Computed values

rev-vdW-DF2 predicts that SiHCl3* dissociation into SiHCl2* and Cl* on the Si-terminated (112) surface of tetragonal MoSi2 with 19.4 preadsorbed Mo atoms per nm² (1.24 nm² cell) (remark: this method missed its lab check on clean surfaces' barriers; an adsorbed state may be short-lived; it may split as it lands; no saddle was found on the path; further bonds break past the saddle) has a top of the proposed energy profile, referenced to the adsorbed reactant of 0.27 eV.
RPBE//rev-vdW-DF2 gives Al(CH3)2Cl* → Al(CH3)Cl* + CH3* on Al/Rh-terminated RhAl(110) with 15.8 Rh/nm² preadsorbed (1.01 nm² cell) (remark: an adsorbed state may be short-lived; it may split as it lands; no saddle, as the path falls straight to the products; the top lies below the separated reactants or products) a top of the proposed energy profile, referenced to the adsorbed reactant of -0.11 eV.